DFT results

- Si0.5Ge0.5(100)-(2×1), with one H on each dimer atom, Cl atom (bonded to Ge of the surface) of reacted SOCl2 (split into ClOS (on Si) and Cl (on Ge)), coverage 0.82 per nm²: HSE06 ΔSCF on r²SCAN+rVV10 geometries (remark: not checked against measurements; one random arrangement of the alloy; other products may be lower) Cl 2p3/2 core-level shift with respect to S-bound Cl in gaseous SOCl2 -3.15 eV
- bare TiN(100), reaction [C2H5O]* + HfCl4 → Cl* + [C2H5O]HfCl3 at a full inhibitor layer of ethanol (bound by EtOH → C2H5O* + ½ H2; 6.7 per nm²), less one molecule per cell,, 1.78 nm² cell, gas at 10 Pa: transition-state theory on optB88-vdW//r²SCAN+rVV10 (remark: not checked against measurements; in the adsorbed product the ligand only bridges to the surface; with estimated vibrations) Ea for desorption of the gaseous product (Arrhenius, 250 °C) 1.45 eV, log10 of the first-order rate constant for desorption of the gaseous product in s⁻¹ at 250 °C 4.8
- cubic scandium sesquioxide, oxygen vacancy, lowest formation energy configuration for each q: HSE (remark: not checked against measurements) lowest of the three principal elastic dipole components, charge +2, Fermi level pinned to the VBM (positive = lattice dilation) 1.0 eV, middle eigenvalue of the elastic dipole tensor, charge state +2, EF at the valence band maximum (positive for lattice expansion) 3.5 eV, P1 in the +2 charge state for EF = Ev (elastic dipole principal values ordered P1 ≥ P2 ≥ P3, positive for dilatation of the crystal) 6.1 eV
- 4H-carborundum [P63mc], defect pair of a silicon vacancy and silicon-site phosphorus, 4H polytype, charge -1, spin 1, on the hexagonal site of Si and the quasi-cubic site of Si, about Cs symmetry, nucleus: Si with 4 C at 1.82 to 1.92 Å, 3.68 Å from the atom with the most spin: PBEsol on HSE06 geometries spin-up minus spin-down electron count in the atom's Voronoi cell 0.007 electrons
- amorphous In-Ga oxide (In:Ga = 1:5), Ga atom (neighbours O at 1.77, 1.83 and 1.93 Å; H at 1.75 Å; nearest metal Ga at 3.14 Å; 1.75 Å from the defect) with the most spin in its sphere at an O vacancy holding two H (charge +1; as H2; the missing O was bonded to 1 In and 2 Ga; nearest metals Ga at 1.9 Å, Ga at 2.2 Å, In at 2.4 Å, Ga at 3.3 Å and Ga at 3.6 Å): HSE06 on r²SCAN geometries (remark: a learned potential made the glass; this form is never the stable one in HSE06) site-projected s spin magnetisation (PAW sphere) 0.071 electrons, α minus β p-electron population in the atom's PAW sphere 0.106 electrons, l = 2 spin population in the atom's PAW augmentation sphere 0.017 electrons
- Sb-substituted polar orthorhombic ZrO2 with Sb on 12.5% of cation sites and 3.12% of the O sites vacant to compensate it, fully relaxed, one Zr28Sb4O62 SQS, uniform switching through the tetragonal P4_2/nmc structure: GGA-PBEsol (remark: not checked against measurements) E_reversed − E_initial (dopants fixed in place) 24.3 meV per formula unit, spontaneous polarisation along c, taken as half the switched charge 37.6 μC cm⁻²
- clean (0001)-oriented α-Al2O3 surface, surface O atom (bonded to 3 Al, and to Si of the adsorbate; 0.2 Å below the adsorbate-free surface's top heavy atom) beside reacted SiH2Cl2 (split into SiH2 (on O) and 2 × Cl (on Al)), at a coverage of 0.73/nm²: HSE06 ΔSCF on r²SCAN+rVV10 geometries (remark: its lab check passed, but had no case like this; other products may be lower) O 1s XPS peak position on a binding-energy scale zeroed at the adsorbate-free surface's vacuum level and calibrated with one measured line 536.12 eV, ΔBE(O 1s) vs. the substrate peak 0.89 eV
- aqueous conversion of [Mn(H2O)6]²⁺ (octahedral, sextet) to [Mn(H2O)5]²⁺ (trigonal bipyramidal, sextet), water in the balanced reaction taken as liquid: r²SCAN-D4/SMD//B3LYP-D4 with no outer waters (remark: not checked against measurements) standard Gibbs free energy change at 25 °C 19.7 kJ mol⁻¹
- β-Si3N4(0001) with 6.0 F and 6.0 NH per nm² and adsorbed H2S, associative (non-dissociative) adsorption at 0.67 nm⁻²: rev-vdW-DF2//r²SCAN+rVV10 (remark: not checked against measurements) E_slab+ads − E_slab − E_ads,free -0.27 eV
- orthorhombic Hf0.5Zr0.5O2 between TiN(111) electrodes with 5.6 more O per nm², O atom (bonded to 3 Ti at 2.21 to 2.28 Å and 2 Zr at 2.23 to 2.24 Å; 2.5 Å from the defect's centre; 1.4 Å outside the electrode's outer plane that the polarization points away from) at an O vacancy (3.8 Å into the orthorhombic Hf0.5Zr0.5O2 from the electrode's outer plane that the polarization points away from) in a stack: LAK ΔSCF on r²SCAN geometries (remark: atoms' shifts narrowly missed their lab check; one small model of the interface; the oxide has a head-to-head domain wall; the oxide's binding energies are probably too high) O 1s core-level binding energy referenced to EF and calibrated against one experimental peak 531.62 eV
- bare (110) face of tungsten, (cyclopentadienyl)tris(dimethylamido)zirconium adsorbed on a full inhibitor layer of aniline (bound by aniline → C6H6N* + ½ H2; 2.0 per nm²), surface cell area 1.48 nm²: r²SCAN+rVV10 (remark: its electronic state is in doubt) d_min(H_molecule–W_surface) 2.95 Å, precursor Zr height above the top non-hydrogen atom of the undisturbed layer 3.3 Å, net molecular charge in the adsorbed state (Bader partitioning) -0.05 e
- HCHO adsorbate on a clean NiSi(010) substrate, space group Pnma (No. 62, standard setting), b shortest, associative (non-dissociative) adsorption at 0.89 nm⁻²: r²SCAN+rVV10 (remark: not checked against measurements; the thin slab distorts; the surface is metastable, as it has a lower form) E_slab+ads − E_slab − E_ads,free -2.75 eV
- C6H6 overlayer on Ti5Si3(0001) with both Si and Ti exposed, supercell area of 1.44 nm²: rev-vdW-DF2 (remark: not checked against measurements; the program warned about an electronic state) average chemisorption or physisorption energy per adsorbate at 0.7 per nm², negative if bound -1.93 eV, average chemisorption or physisorption energy per adsorbate at 1.4 per nm², negative if bound -1.90 eV, average chemisorption or physisorption energy per adsorbate at 2.1 per nm², negative if bound -1.83 eV
- zinc-blende cadmium monosulfide [F-43m], sulfur-site antimony: r²SCAN (remark: the spin is unsure) unpaired electron count at charge +5 0.0, unpaired electron count at charge +3 0.0, unpaired electron count at charge 0 1, unpaired electron count at charge -1 0.0
- the second transition state in the aqueous cleavage of the Si-C bond of Si(OH)2F-CH3 (a cluster model of a low-k organosilicate) by acid hydrolysis with H3O⁺, 3 further explicit waters, etchant at 1 mol/L, associative path; at this point: Si-C breaks and 2 H transfers: ωB97M-V/SMD//B3LYP-D4 Si-C WBO (bond to leaving group) 0.45, central Si atomic charge (IAO) 1.90 e, IAO-derived partial atomic charge on the C being displaced -0.90 e
- SiPh(OMe)3 adsorbed on Si(100)-(2×1), with one Cl on each dimer atom, associative (non-dissociative) adsorption at 0.42 nm⁻²: HSE06-D3//r²SCAN+rVV10 (remark: not checked against measurements) E_slab+ads − E_slab − E_ads,free -0.62 eV
- BaTiO3 perovskite, (001) film coherently strained by -2% in plane, P4mm, pseudocubic frame with a ≤ b, monodomain at 0 K and fixed strain: LDA (remark: the same calculation in r2SCAN+rVV10 missed its lab check; the cell is polar, so this may be a frozen ferroelectric's response; r2SCAN+rVV10 missed a lab check of how strain shifts anatase's soft mode) through-thickness polarization induced by a 1 MV/cm field (polarity with the stronger response) 2.37 μC cm⁻², out-of-plane energy storage density at 1 MV/cm (softer polarity) 1.20 J/cm³
- c-diindium trioxide, defect pair of the oxygen self-interstitial and a hydrogen interstitial, charge 0, spin 1/2, about C1 symmetry, nucleus: In with 6 O at 2.13 to 2.21 Å, 2.13 Å from the atom with the most spin: PBEsol on HSE06 geometries (remark: this charge is never the stable one; the isotropic part lacks core polarization) A_iso(¹¹⁵In) -129 MHz, axial hyperfine parameter b for indium-115 (with A∥ = a + 2b) 0.62 MHz
- gas-phase reaction HfCl2(NMe2)2 → HfCl(NMe2)2 + Cl: a collision-limit estimate on ωB97M-V//PBE0-D3(BJ) (remark: not checked against measurements) common logarithm of an upper bound on the high-pressure-limit rate constant in s⁻¹ at 200 °C -42.0, common logarithm of an upper bound on the high-pressure-limit rate constant in s⁻¹ at 300 °C -31.8, common logarithm of an upper bound on the high-pressure-limit rate constant in s⁻¹ at 400 °C -24.6
- supported Mo_6 cluster on a single layer of MoSe2, adsorbed without reacting with the surface: GGA-PBEsol (remark: the same calculation in r2SCAN+rVV10 missed its lab check; rests on an intact structure that is metastable against reacting with the surface) energy of the heaped or upright form less the flat-lying form -2.49 eV
- a-InGaZnO (In:Ga:Zn = 1:2:1), O atom (neighbours Ga at 1.84 Å (which has 3 O), Zn at 2.11 Å (5 O), In at 2.17 Å (5 O), In at 2.35 Å (5 O); 2.35 Å from the defect) at an O vacancy (charge +1; the missing O was bonded to 1 In, 2 Ga and 1 Zn; nearest metals Ga at 1.9 Å, Zn at 2.0 Å, In at 2.3 Å, Ga at 2.5 Å and Ga at 3.1 Å): LAK on r²SCAN geometries (remark: not checked against measurements; a learned potential made the glass; this form is never the stable one in HSE06) oxygen-17 isotropic hyperfine coupling (HFC) -69.1 MHz, ¹⁷O HFC tensor principal value of least magnitude -54.7 MHz, ¹⁷O hyperfine principal value (intermediate in magnitude) -54.9 MHz, largest-magnitude principal value of the ¹⁷O hyperfine tensor -97.6 MHz
- H2O2 + SiF2(OH)(OSiH3) reaction yielding SiF2(OH)(OOH) + SiH3(OH) in water, undissociated solutes at 1 mol L⁻¹ in pure water, no explicit solvent molecules: PBE0-D3(BJ)/SMD//B3LYP-D4 (remark: checked against only a few measurements) Gibbs free energy change for the reaction at 25 °C 38.0 kJ mol⁻¹
- HI* + * → H* + I* on Cu(111), with * a surface site: r²SCAN+rVV10//rev-vdW-DF2 (remark: not checked against measurements) reaction energy E_rxn, non-interacting separate adsorbates -1.93 eV
- methylated amorphous SiO2 (a model of SiOCH), with 2.8 Si-CH3 and 1.4 OH per nm², carrying the product of O-H* + Ru(PhEt)(Et-chd) → O-Ru(PhEt)(Et-chd·H)*, H2 adsorbed, 1.45 nm² slab cell, gas phase at 10 Pa: transition-state theory on optB88-vdW//r²SCAN+rVV10 (remark: not checked against measurements; one patch of a glass that a learned potential made; the slab may have a lower form) log10 of the fractional coverage of physisorbed or chemisorbed intact molecules in equilibrium with the gas at 250 °C, not counting reactions -6.5